Computed values

Calculations on KTl2Rh3F12 in R-3m with r²SCAN yield a number of 4d electrons per rhodium atom in filled states of 7.1, a rhodium 4d band centre (filled states only, valence band top at zero) of -2.08 eV, a number of 2p electrons per fluorine atom in filled states of 5.6 and a fluorine 2p band centre (filled states only, valence band top at zero) of -4.44 eV.
With r²SCAN+U, we obtain for Li4MnFe3O8 in C2/m a density of states effective mass for electrons of 4.3 m_e, a Nc at room temperature of 2.2e+20 per cm³, a separation between the lowest conduction band and the next one of the same spin of 0.06 eV, a hole effective mass of 4.3 m_e, a hole DOS effective mass of 7.6 m_e and an effective density of states at the valence band edge at room temperature of 5.3e+20 per cm³.
Calculations on V2FeGa in F-43m with r²SCAN yield an optical dielectric constant (real part, 633 nm) of 6.9 and an imaginary permittivity ε″ at 633 nm of 28.
Calculations on C7H11MnN5O7 in P-1 with r²SCAN+rVV10 yield a magnetic transition temperature (MFA) of 26 K and a Weiss temperature of -26 K.